BSE on r2SCAN gives cubic N2O4 a linear dichroism of the N K edge of 0.00 Mb and a depth of the N K edge's first peak under the conduction band by the Bethe-Salpeter equation of 6.1 eV. BSE on r2SCAN predicts that MgAl3NOF12 in #160 has a linear dichroism of the N K edge of 26.24 Mb and a depth of the N K edge's first peak under the conduction band by the Bethe-Salpeter equation of 9.5 eV. BSE on r2SCAN gives C3H5NS2 in #2 a linear dichroism of the N K edge of 7.63 Mb and a depth of the N K edge's first peak under the conduction band by the Bethe-Salpeter equation of 3.2 eV. BSE on r2SCAN gives Zn(N3)2 in #14 a linear dichroism of the N K edge of 6.84 Mb and a depth of the N K edge's first peak under the conduction band by the Bethe-Salpeter equation of 3.1 eV. BSE on r2SCAN gives SiC2N2O6F6 in P-3m1 a linear dichroism of the N K edge of 25.92 Mb and a depth of the N K edge's first peak under the conduction band by the Bethe-Salpeter equation of 8.3 eV. BSE on r2SCAN predicts that GeN2S2O8F6 in #14 has a linear dichroism of the N K edge of 25.54 Mb and a depth of the N K edge's first peak under the conduction band by the Bethe-Salpeter equation of 7.2 eV. BSE on r2SCAN gives NF3·3HF in #1 a linear dichroism of the N K edge of 17.40 Mb and a depth of the N K edge's first peak under the conduction band by the Bethe-Salpeter equation of 9.2 eV. BSE on r2SCAN predicts that (NF3)(CF4) in R3m has a linear dichroism of the N K edge of 14.86 Mb and a depth of the N K edge's first peak under the conduction band by the Bethe-Salpeter equation of 9.7 eV.